DFT results

Crystal, System, Method, Remark, Optical permittivity along a, Optical permittivity along b, Optical permittivity along c
Ca-substituted perovskite SrTiO3 (3 Ca on Sr sites per 8 formula units), "one special quasirandom structure relaxed to zero stress, space group Pm, pseudocubic a ≤ b ≤ c", DFT (LDA), the same calculation in PBEsol on the r2SCAN+rVV10 structure missed its lab check, 6.29, 6.19, 6.31